[r2SCAN molecular dynamics] clean (100)-oriented tungsten surface, one impact of a neutral 25 eV He atom, incident along the normal, on a line that passes 1.46 Å from W at the top and 1.59 Å from W at the top, slab at 0 K (remark: one trajectory, not a mean): end-of-run kinetic energy of the non-escaping atoms at t = 257 fs = 4.07 eV, ΔE_pot at end of run (257 fs) = 5.89 eV, dissipated energy E_diss from damping that mimics the surrounding solid (end of run, 257 fs) = 1.20 eV